At the MACE-MPA-0 (machine-learned potential) level, HfTiSi4 (space group Amm2) shows a formation enthalpy of -0.57 eV/atom.
At the DFT (LDA) level, Sc8AlInN10 (space group P-1) shows an orientationally averaged effective hole mass (harmonic average) of 0.461 m0.